PBEsol gives tetragonal CrAu2Ni [#119] (-3.6% [110] uniaxial strain, lateral dimensions fixed) a density of states within about 0.4 eV of the Fermi level of 0.846 states/eV per atom, a largest spin moment on one atom of 3.072 μB and a uniaxial stress, positive in tension of -12.98 GPa.

HSE06 gives orthorhombic Pt10GaPb [#47] a density of states within about 0.4 eV of the Fermi level of 0.577 states/eV per atom.

PBEsol gives tetragonal Pt7Co [#139] (remark: not the ground state) a density of states within about 0.4 eV of the Fermi level of 1.452 states/eV per atom, a shear modulus (Hill average) of 85.91 GPa, a Young's modulus (Hill average) of 233.6 GPa, a largest spin moment on one atom of 2.079 μB, a Poisson's ratio (Hill average) of 0.360 and a longitudinal speed of sound in a polycrystal of 4.401 km/s.

LDA gives monoclinic Ru4Rh2NiAl7 [#12] a density of states within about 0.4 eV of the Fermi level of 0.339 states/eV per atom.

optPBE-vdW predicts that CrPtNi6 [P4/mmm] has a density of states within about 0.4 eV of the Fermi level of 1.527 states/eV per atom and a largest spin moment on one atom of 1.319 μB.

optB88-vdW predicts that tetragonal Ti2FePd9 [#123] has a density of states within about 0.4 eV of the Fermi level of 0.606 states/eV per atom, a spin polarisation near the Fermi level of -28.79 % and a largest spin moment on one atom of 3.387 μB.

PBEsol predicts that tetragonal Ti4Ag3AuHg8 [#139] has a density of states within about 0.4 eV of the Fermi level of 0.851 states/eV per atom, a spin polarisation near the Fermi level of 13.08 % and a largest spin moment on one atom of 1.052 μB.

LDA gives monoclinic MoSn3S6Se2 [#12] (under an applied pressure of 1 GPa) a density of states within about 0.4 eV of the Fermi level of 0.548 states/eV per atom.